Calculated properties

CoNiPt2 (P4/mmm) was studied in r2SCAN, where its electric field gradient (EFG) V_zz at platinum nuclei equals 8.55 ×10²¹ V/m² and its η of the EFG at Pt equals 0.00.
Within r2SCAN, Ba2AlGe (P21/m) is found to have an electric field gradient (EFG) V_zz at aluminum nuclei of -1.15 ×10²¹ V/m², a η of the EFG at Al of 0.69, an unsigned quadrupole coupling constant (QCC) of Al of 4.06 MHz, a highest Al NQR frequency of 1.13 MHz, an electric field gradient (EFG) V_zz at germanium nuclei of -3.19 ×10²¹ V/m² and a η of the EFG at Ge of 0.60.
Ni3IrZn (P21/c) was studied in r2SCAN, where its electric field gradient (EFG) V_zz at iridium nuclei equals 2.97 ×10²¹ V/m², its η of the EFG at Ir equals 0.77, its unsigned quadrupole coupling constant (QCC) of Ir equals 58.6 MHz and its highest Ir NQR frequency equals 32.1 MHz.
Mg5Au2In2 (Cmce) was studied in r2SCAN, where its electric field gradient (EFG) V_zz at gold nuclei equals -15.5 ×10²¹ V/m², its η of the EFG at Au equals 0.22, its unsigned quadrupole coupling constant (QCC) of Au equals 206 MHz and its highest Au NQR frequency equals 104 MHz.
Within r2SCAN+rVV10, Cs4CuAuP2 (C2/m) is found to have an electric field gradient (EFG) V_zz at gold nuclei of -61.4 ×10²¹ V/m², a η of the EFG at Au of 0.07, an unsigned quadrupole coupling constant (QCC) of Au of 812 MHz and a highest Au NQR frequency of 407 MHz.
Within r2SCAN, Y2Pt3Cu (P63/mmc) is found to have an electric field gradient (EFG) V_zz at platinum nuclei of -22.9 ×10²¹ V/m² and a η of the EFG at Pt of 0.66.
Within r2SCAN+rVV10, HgCdRe2O8 (C2/m) is found to have an electric field gradient (EFG) V_zz at rhenium nuclei of 0.49 ×10²¹ V/m² and a η of the EFG at Re of 0.16.
LiAu3ZrTe4 (P-43m) was studied in r2SCAN+rVV10, where its electric field gradient (EFG) V_zz at gold nuclei equals -9.56 ×10²¹ V/m², its η of the EFG at Au equals 0.00, its unsigned quadrupole coupling constant (QCC) of Au equals 126 MHz and its highest Au NQR frequency equals 63.2 MHz.
FeAuAl2 (P4/mmm) was studied in r2SCAN, where its electric field gradient (EFG) V_zz at gold nuclei equals 18.4 ×10²¹ V/m², its η of the EFG at Au equals 0.00, its unsigned quadrupole coupling constant (QCC) of Au equals 243 MHz and its highest Au NQR frequency equals 121 MHz.
Hf6IrGa2 (P-62m) was studied in r2SCAN, where its electric field gradient (EFG) V_zz at iridium nuclei equals 50.4 ×10²¹ V/m², its η of the EFG at Ir equals 0.00, its unsigned quadrupole coupling constant (QCC) of Ir equals 995 MHz and its highest Ir NQR frequency equals 498 MHz.
Within r2SCAN, BaLa2Ir (R-3m) is found to have an electric field gradient (EFG) V_zz at iridium nuclei of -4.80 ×10²¹ V/m², a η of the EFG at Ir of 0.00, an unsigned quadrupole coupling constant (QCC) of Ir of 94.7 MHz and a highest Ir NQR frequency of 47.3 MHz.
Within r2SCAN, Ta4Rh5Ir (P-1) is found to have an electric field gradient (EFG) V_zz at iridium nuclei of 3.83 ×10²¹ V/m², a η of the EFG at Ir of 0.80, an unsigned quadrupole coupling constant (QCC) of Ir of 75.6 MHz and a highest Ir NQR frequency of 41.6 MHz.
NaAu(SO4)2 (P21/c) was studied in r2SCAN, where its electric field gradient (EFG) V_zz at gold nuclei equals -8.72 ×10²¹ V/m² and its η of the EFG at Au equals 0.61.
Within r2SCAN+rVV10, HgS (P42/mnm) is found to have an electric field gradient (EFG) V_zz at mercury nuclei of 17.2 ×10²¹ V/m², a η of the EFG at Hg of 0.47, an unsigned quadrupole coupling constant (QCC) of Hg of 161 MHz and a highest Hg NQR frequency of 83.3 MHz.
La8PtZn2 (C2/m) was studied in r2SCAN, where its electric field gradient (EFG) V_zz at platinum nuclei equals -4.91 ×10²¹ V/m² and its η of the EFG at Pt equals 0.93.
Within r2SCAN, Sc3Au (Immm) is found to have an electric field gradient (EFG) V_zz at gold nuclei of -15.7 ×10²¹ V/m², a η of the EFG at Au of 0.88, an unsigned quadrupole coupling constant (QCC) of Au of 208 MHz and a highest Au NQR frequency of 117 MHz.
Ti8Mo2Os (C2/m) was studied in r2SCAN, where its electric field gradient (EFG) V_zz at osmium nuclei equals 8.28 ×10²¹ V/m² and its η of the EFG at Os equals 0.59.
Within r2SCAN+rVV10, Nb2IrS6 (C2/m) is found to have an electric field gradient (EFG) V_zz at iridium nuclei of 11.3 ×10²¹ V/m², a η of the EFG at Ir of 0.11, an unsigned quadrupole coupling constant (QCC) of Ir of 222 MHz and a highest Ir NQR frequency of 111 MHz.
PtCuAg (P3m1) was studied in r2SCAN, where its electric field gradient (EFG) V_zz at platinum nuclei equals 4.17 ×10²¹ V/m² and its η of the EFG at Pt equals 0.00.
Within r2SCAN, Y3ScMg6 (P21/m) is found to have an electric field gradient (EFG) V_zz at scandium nuclei of -0.51 ×10²¹ V/m², a η of the EFG at Sc of 0.44, an unsigned quadrupole coupling constant (QCC) of Sc of 2.70 MHz and a highest Sc NQR frequency of 0.566 MHz.
PbLuAuS3 (Cmcm) was studied in r2SCAN, where its electric field gradient (EFG) V_zz at gold nuclei equals -49.2 ×10²¹ V/m², its η of the EFG at Au equals 0.02, its unsigned quadrupole coupling constant (QCC) of Au equals 651 MHz and its highest Au NQR frequency equals 326 MHz.
perovskite SrIrO3 was studied in r2SCAN, where its electric field gradient (EFG) V_zz at iridium nuclei equals 9.21 ×10²¹ V/m² and its η of the EFG at Ir equals 0.36.
Within r2SCAN, BaSr2Au (R3m) is found to have an electric field gradient (EFG) V_zz at gold nuclei of 0.85 ×10²¹ V/m² and a η of the EFG at Au of 0.00.
Within r2SCAN, La6ZnIn2 (P-62m) is found to have an electric field gradient (EFG) V_zz at zinc nuclei of 4.66 ×10²¹ V/m², a η of the EFG at Zn of 0.02, an unsigned quadrupole coupling constant (QCC) of Zn of 13.8 MHz, a highest Zn NQR frequency of 4.13 MHz, an electric field gradient (EFG) V_zz at indium nuclei of 17.4 ×10²¹ V/m² and a η of the EFG at In of 0.07.
Ir2Zn3Ga (C2/c) was studied in r2SCAN, where its electric field gradient (EFG) V_zz at iridium nuclei equals -35.4 ×10²¹ V/m², its η of the EFG at Ir equals 0.07, its unsigned quadrupole coupling constant (QCC) of Ir equals 699 MHz and its highest Ir NQR frequency equals 350 MHz.
Mg2PtGa (P63/mmc) was studied in r2SCAN, where its electric field gradient (EFG) V_zz at platinum nuclei equals -4.85 ×10²¹ V/m² and its η of the EFG at Pt equals 0.00.
Within r2SCAN, Mg8Pt6Sb (R-3) is found to have an electric field gradient (EFG) V_zz at platinum nuclei of 7.78 ×10²¹ V/m² and a η of the EFG at Pt of 0.36.
Within r2SCAN, MnPtCu2 (P4/mmm) is found to have an electric field gradient (EFG) V_zz at platinum nuclei of -1.08 ×10²¹ V/m² and a η of the EFG at Pt of 0.00.
FePd2Au (P4/mmm) was studied in r2SCAN, where its electric field gradient (EFG) V_zz at gold nuclei equals -9.35 ×10²¹ V/m², its η of the EFG at Au equals 0.17, its unsigned quadrupole coupling constant (QCC) of Au equals 124 MHz and its highest Au NQR frequency equals 62.2 MHz.
Within r2SCAN+rVV10, SrAuScTe3 (Pnma) is found to have an electric field gradient (EFG) V_zz at gold nuclei of 5.00 ×10²¹ V/m² and a η of the EFG at Au of 0.12.
Within r2SCAN, Na4OsN3 (Cc) is found to have an electric field gradient (EFG) V_zz at osmium nuclei of 39.9 ×10²¹ V/m², a η of the EFG at Os of 0.29, an unsigned quadrupole coupling constant (QCC) of Os of 831 MHz and a highest Os NQR frequency of 421 MHz.
Within r2SCAN, ZrPtAu (I4mm) is found to have an electric field gradient (EFG) V_zz at platinum nuclei of -15.9 ×10²¹ V/m² and a η of the EFG at Pt of 0.00.